1. MnAm₆Si₂S₁₄ (P3): r2SCAN states at Fermi level with spin-orbit coupling 0.89 per eV per atom
2. SrPd₃As₂ (C2/m): r2SCAN resistivity times mean free path along worst axis 41.1 ×10⁻¹⁶ Ω m²
3. Ba2ZnSnN (P21/m): r²SCAN+rVV10 plasma frequency 2.45 eV, rms Fermi velocity 4.56 ×10⁵ m/s, resistivity times mean free path 46.7 ×10⁻¹⁶ Ω m², lowest plasma frequency 0.52 eV, highest plasma frequency 4.15 eV, resistivity times mean free path along best axis 17.5 ×10⁻¹⁶ Ω m²
4. LaAu₄InAl₂ (R-3m): r2SCAN field gradient Vzz (La) -1.37 ×10²¹ V/m², field gradient's asymmetry (La) 0.00, quadrupole coupling size (La) 6.84 MHz, highest NQR line (La) 1.47 MHz, field gradient Vzz (In) -0.90 ×10²¹ V/m², field gradient's asymmetry (In) 0.00
5. BaCa3Zn4 (P4/mmm): r2SCAN mean Bader charge (Ba) 0.98 e, mean Bader charge (Ca) 1.29 e, mean Bader charge (Zn) -1.21 e
6. Ag₃Hf₃S₈ (R-3m): r2SCAN (remark: elastically unstable) density 6.01 g/cm³
7. TcBr₄ (Pbca): HSE06 computed band gap 2.24 eV
8. ZrVAg (P4/nmm): r2SCAN field gradient Vzz (Zr) -2.76 ×10²¹ V/m², field gradient's asymmetry (Zr) 0.32, quadrupole coupling size (Zr) 11.8 MHz, highest NQR line (Zr) 3.46 MHz, field gradient Vzz (V) 2.04 ×10²¹ V/m², field gradient's asymmetry (V) 0.99
9. CaAgNiF₆ (C2/c): r²SCAN+U mean electron effective mass 2.80 electron masses
10. Ti3AsN (Cmcm): r2SCAN electrons per atom (filled shells, Ti 3d) 2.8, band centre from the Fermi level (filled shells, Ti 3d) -2.36 eV, electrons per atom (filled shells, As 4s) 1.5, band centre from the Fermi level (filled shells, As 4s) -12.41 eV, electrons per atom (filled shells, As 4p) 3.8, band centre from the Fermi level (filled shells, As 4p) -4.49 eV
11. Ba2SeF2 (I4/mmm): r²SCAN+rVV10 electron density of states mass 0.90 m_e, effective density of conduction states at 300 K 2.2e+19 per cm³, distance to the next conduction band 0.17 eV, hole mass 1.2 m_e, hole density of states mass 8.1 m_e, effective density of valence states at 300 K 5.7e+20 per cm³
12. LaPt3Au2 (P6/mmm): r2SCAN unscreened plasma energy of free electrons 4.35 eV, least unscreened plasma energy over polarisations 3.83 eV, lowest plasmon 9.16 eV, plasmonic quality −ε1/ε2 at 633 nm 0.14, sunlight absorbed by an opaque piece 40 %, daylight through a 10 nm film 24 %